a-Si3N4 with 4.3 NH2/nm² and 4.3 NH/nm², reaction N-H* + MoO2Br2 → N-MoO2Br* + HBr at a full inhibitor layer of acetic acid (bound by AcOH + NH2* → C2H3O2* + NH3; 4.3 per nm²), less one molecule per cell,, surface cell area 1.16 nm², p = 10 Pa
functional: transition-state theory on r²SCAN+rVV10
remark: not checked against measurements; its edge-sharing tetrahedra may be unusually reactive; one patch of a glass that a learned potential made; the slab has a lower form; with estimated vibrations
Arrhenius activation energy at 400 °C, relative to the adsorbed state: 1.28 eV
log10 of the pre-exponential factor for the reaction from the adsorbed state in s⁻¹ at 400 °C: 13.2
log10 k_fwd (k_fwd in s⁻¹, adsorbed reactant) at 400 °C: 3.6
log k_b (base 10, backward reaction, s⁻¹) at 400 °C: 11.5
log10 γ (γ = reaction probability per collision) at 400 °C: -4.2

second transition state in the aqueous cleavage of the Ga-O bond of [Ga(OH)3-OSi(OH)3]⁻ (a cluster model of a silicate of Ga) by HF with H3O⁺, 3 further explicit waters, etchant at 1 mol/L, its parts already together, a path on which the metal first binds the new group; at this point: H transfer
functional: B3LYP-D4/C-PCM
Ga–O_LG distance (LG: leaving group): 1.988 Å
imaginary frequency (absolute value): 593 cm-1

GaN, Si on the N site (Si_N), charge state -1
functional: PBEsol
Si–Ga distance to the 3 nearest Ga neighbors: 2.17 Å
longitudinal force constant Φ_L(Si–Ga) for the 3 Ga atoms nearest to Si: 15.1 eV/Å²
d(Si–Ga) for the 4th nearest Ga atom: 2.19 Å
k_stretch(Si–Ga) for the 4th nearest Ga: 13.7 eV/Å²

substitutional Ti at a top-layer Si site of the Si-terminated Mo3Si(110) surface
functional: RPBE on rescaled rev-vdW-DF2 geometries
remark: the same calculation in rev-vdW-DF2 missed its lab check on pure metals
energy to replace one silicon atom with titanium using the elemental solids as reservoirs: 1.53 eV
E_seg (vs. equivalent site 3.2 Å deep, negative when this site is preferred): 0.49 eV